Simulation summary

HSE06 on r2SCAN geometries gives an O atom (bonded to 1 Ga and 2 Zn; 2.86 Å from the defect) at an O vacancy holding one H (charge +1; as H on metal; the missing O was bonded to 1 In and 2 Zn; nearest metals Zn at 1.9 Å, In at 2.1 Å, Zn at 2.4 Å, Zn at 3.0 Å and Zn at 3.0 Å) in In-Ga-Zn oxide (amorphous, 1:3:6 metal atomic ratio) (remark: such values missed their lab check; a learned potential made the glass) an oxygen-17 quadrupolar coupling C_Q of 5.04 MHz.

DFT (PBEsol) predicts that substitutional Zn in fcc nickel has an on-site magnetic moment of the solute of 0.0 Bohr magnetons and a change in total magnetic moment due to the defect of -1.8 Bohr magnetons.

ωB97M-V//ωB97X-D3(BJ) gives gaseous SiF3(NHtBu) (name: (tert-butylamino)trifluorosilane) (remark: not checked against measurements; the ion is at best metastable) an anion VDE of 1.70 eV.

B2GP-PLYP-D3(BJ)//ωB97X-D3(BJ) gives gaseous Ru(NMe2) (name: (dimethylamido)ruthenium) (remark: not checked against measurements) a vertical electron affinity (VEA) of 0.54 eV, an EA (adiabatic) of 0.58 eV and an anion VDE of 0.59 eV.

DFT (r2SCAN) predicts that a Ga atom (bonded to 4 O; 3.09 Å from the defect) at interstitial H (charge -1; as H on metal; nearest metals Zn at 1.6 Å, In at 2.1 Å, Ga at 2.4 Å, Ga at 3.1 Å and Ga at 3.2 Å) in amorphous In-Ga-Zn oxide (In:Ga:Zn = 1:3:2) (remark: not checked against measurements; a learned potential made the glass; usually not the lowest form at this charge; includes a lasting rearrangement of the glass; without the cell's charged background, about 0.2 eV higher per unit of positive charge; with the core hole its sign may differ) has an initial-state Ga 1s binding energy relative to the average for gallium in the defect-free film of 0.09 eV and a ΔE_B(Ga 1s, initial state) with respect to the same site in the defect-free cell of 0.00 eV.

transition-state theory on r2SCAN+rVV10 predicts that the reaction Si-Si + H2 → Si-H + H-Si of one molecule with one Si-Si bond in hydrogenated amorphous silicon, with 10% H (modelled as H12Si108) (at one 2.33 Å bond picked as typical, with the attacked Si bonded to 4 Si, and the leaving Si to 4 Si at angles of 89°, 111° and 134° to the bond) (remark: not checked against measurements; a learned potential made the glass; other bonds change too; no tunnelling or back reaction) has a common logarithm of the preexponential factor A in s⁻¹ (T = 25 °C, zero-point contribution included) of 10.6, a lg k at 400 °C (rate constant k in s⁻¹, reactant molecule already beside the bond) of -4.2, a common logarithm of the preexponential factor A in s⁻¹ (T = 400 °C, zero-point contribution included) of 9.9, a lg k at 900 °C (rate constant k in s⁻¹, reactant molecule already beside the bond) of 1.5 and a common logarithm of the preexponential factor A in s⁻¹ (T = 900 °C, zero-point contribution included) of 9.6.

transition-state theory on optB88-vdW//r2SCAN+rVV10 predicts that the reaction Ru(EtCp)2 → Ru(EtCp)* + EtCp* (Ru(EtCp)2 = bis(ethylcyclopentadienyl)ruthenium) on bare W(110) (1.13 nm² cell, gas at 10 Pa) (remark: r2SCAN+rVV10 missed its lab check on sticking probabilities; a higher saddle may lie on the way; crowded by its periodic images; the adsorbed molecule has a nearly broken bond; the product can fall back, so it assumes a further step that takes 1 s; with estimated vibrations) has a common logarithm of the net per-site reaction rate in s⁻¹ at 150 °C, competition from other reactions ignored of 2.0, a common logarithm of the net per-site reaction rate in s⁻¹ at 250 °C, competition from other reactions ignored of 1.6, a common logarithm of the net per-site reaction rate in s⁻¹ at 350 °C, competition from other reactions ignored of 1.4 and a common logarithm of the net per-site reaction rate in s⁻¹ at 450 °C, competition from other reactions ignored of 1.2.

rev-vdW-DF2 gives the transition state for diffusion of N into the stepped Ir(211) surface (1.4 N atoms/nm², between its most stable site on the surface and that up to 2.15 Å deep) a z(N) − z(top atoms of clean surface) of -0.62 Å, a nearest N–Ir separation of 1.83 Å and a N Bader charge of -0.74 e.

RPBE predicts that an ordered alloy with scandium at a site fraction x = 1/2 on the aluminum sublattice of aluminium nitride [P63mc, No. 186] (wurtzite structure, neutral AlScN2 cell of symmetry P3m1, Sc fills whole (0001) planes, in tension along [0001], other stresses relaxed) has a true stress in tension at 15% strain of 23.9 GPa, a true stress in tension at 17.5% strain of 25.1 GPa, a true stress in tension at 20% strain of 24.8 GPa and a true stress in tension at 22.5% strain of 22.7 GPa.

B2GP-PLYP-D3(BJ)//ωB97X-D3(BJ) gives gas-phase dissociative attachment (e + Si(CF3)F → CF3⁻ + SiF) (remark: not checked against measurements) a thermodynamic threshold (T = 0 K) of 1.26 eV.

ωB97M-V//ωB97X-D3(BJ) gives CoI(CO)3⁻(g) → Co(CO)3⁻(g) + I(g) (remark: not checked against measurements; the double hybrid and the other functionals disagree) a fragmentation energy at 0 K of 3.11 eV.

RPBE on r2SCAN+rVV10 geometries predicts that isolated Re atom on free-standing monolayer h-BN with a tetravacancy (one N and its 3 neighbours removed) whose 6 rim sites are occupied by O (remark: the same calculation in r2SCAN+rVV10 missed its lab check; a second code binds it more weakly) has a binding strength at the deepest site, measured from the isolated atom (positive if bound) of -0.16 eV and an energy of the transition state for crossing the sheet, with the free atom as zero of 2.16 eV.

ωB97M-V//ωB97X-D3(BJ) predicts that gaseous NiPr2 (name: diisopropylaminyl radical) has a N 2p character of the orbital vacated on vertical ionization of 73 %, a C 2p character of the orbital vacated on vertical ionization of 18 %, a H 1s character of the orbital vacated on vertical ionization of 6 % and an rms radius of the hole orbital for vertical ionization of 1.5 Å.

LAK on r2SCAN geometries gives an O atom (bonded to 1 In, 1 Ga and 2 Zn; 2.90 Å from the defect) at an O vacancy holding one H (charge -1; as H on metal; the missing O was bonded to 1 Ga and 3 Zn; nearest metals Zn at 2.0 Å, Ga at 2.2 Å, Zn at 2.5 Å, Zn at 2.5 Å and Zn at 2.7 Å) in amorphous InGaZnO4 of low density (5.53 g/cm³) (remark: such values missed their lab check; a learned potential made the glass; it may ionize in a larger cell; metals trap two of the electrons, and in HSE06 such forms are almost never as stable as charge +1) an oxygen-17 quadrupolar coupling C_Q of -2.23 MHz.

LDA + Landauer transport gives the bcc Mo(110) / 9 atomic planes of O-terminated monoclinic MoO2(010) / hcp Ru(0001) junction (listed from the bottom up, matched at 23:6:27 surface cells, strained by up to 4%, each crystal's close-packed rows turned from the last one's by 5° then 24°) (remark: the same calculation in r2SCAN missed its lab check on sharp joins of pure metals; an idealized interface; a layer is distorted or partly rebuilt; its magnetic state is unsure; may not be converged; a lower structure may exist) a RA_↑ of 6.66 fΩ m² and a specific resistance of the spin-down channel of 6.66 fΩ m².

HSE06-D3//r2SCAN+rVV10 gives aniline adsorbed on hydroxylated monoclinic HfO2(-111), with 2.3 terminal OH and 2.3 bridging OH per nm² (coverage 0.76 per nm², intact) (remark: not checked against measurements) an E_ads (negative for stable adsorption) of -1.76 eV.